First-principles data

1. palmierite-type Ba3Nb2O8 (R-3m), (01-15) surface: r2SCAN meta-GGA surface energy 0.63 J/m2
2. Ta-Mn compound Ta8Mn (I4/mmm), (301) facet, spin-unpolarized: r2SCAN meta-GGA surface energy 2.62 J/m2
3. Cd2ZnSe3 (Cc), (101) surface: r²SCAN+rVV10 surface energy 0.50 J/m2
4. (0001) Ge2Se3 surface (R-3m): r²SCAN+rVV10 surface energy 0.18 J/m2
5. LiGaS2 (Pna21), (100) surface: r2SCAN meta-GGA surface energy 0.56 J/m2
6. Ca3Cu4Zn4 (I-43m), (100) surface: r2SCAN meta-GGA surface energy 1.13 J/m2
7. (105) As2STb3 surface (Immm): r²SCAN+rVV10 surface energy 1.13 J/m2
8. magnesium ruthenium silicide (MgRu4Si3) (P4/mmm), (100) facet: r2SCAN meta-GGA surface energy 2.07 J/m2
9. zirconium zinc oxide (Zr4Zn2O) (Fd-3m), (111) facet: r2SCAN meta-GGA surface energy 1.79 J/m2
10. (20-21) C2SiTi4 surface (P63/mmc): r2SCAN meta-GGA surface energy 2.18 J/m2
11. manganese aluminum boride (Mn3Al2B2) (Cmmm), (061) facet: r2SCAN meta-GGA surface energy 1.70 J/m2
12. titanium nitride (Ti3N2) (R-3c), (01-12) facet: r2SCAN meta-GGA surface energy 2.27 J/m2
13. lanthanum zinc oxide (La4Zn2O) (I4/mmm), (103) facet: r2SCAN meta-GGA surface energy 0.90 J/m2
14. Pa-Rh-Al compound PaRhAl5 (P4/mmm), (112) facet: r2SCAN meta-GGA surface energy 1.63 J/m2
15. zirconium telluride (Zr2Te3) (C2/m), (010) facet: r2SCAN meta-GGA surface energy 0.34 J/m2
16. Mn-Fe compound Mn7Fe (Im-3m), (411) facet: r2SCAN meta-GGA surface energy 1.89 J/m2
17. (011) La2OS2 surface (P21/c): r2SCAN meta-GGA surface energy 0.71 J/m2
18. barium strontium titanium oxide (BaSr3Ti4O12) (I4mm), (110) facet: r2SCAN meta-GGA surface energy 1.30 J/m2
19. GePo2O6 (P21/c), (010) surface: r2SCAN meta-GGA surface energy 0.77 J/m2
20. Bi3ScSe6 (P21/m), (10-2) surface: r²SCAN+rVV10 surface energy 0.31 J/m2
21. barium titanium tin oxide (Ba2TiSnO6) (Fm-3m), (210) facet: r2SCAN meta-GGA (remark: may be polar) surface energy 1.48 J/m2
22. Sc-Pt-In compound Sc3Pt2In3 (P-62m), (30-31) facet: r2SCAN meta-GGA surface energy 1.38 J/m2
23. barium strontium uranium nitride (BaSr2UN4) (Fmm2), (001) facet: r2SCAN meta-GGA surface energy 0.91 J/m2
24. Y3CuAl3Si2 (P-62m), (11-21) surface: r2SCAN meta-GGA surface energy 1.29 J/m2